- Mn<sub>6</sub>RuRh intermetallic (P4/mmm), (421) facet: r2SCAN work function 4.06 eV
- dihafnium nitride (Hf<sub>2</sub>N) (P4<sub>2</sub>/mnm), (111) facet: r2SCAN work function 4.06 eV